We ran DFT-r2SCAN on orthorhombic perovskite TbScO3 and found that its ΔH_f is -3.9 eV per atom.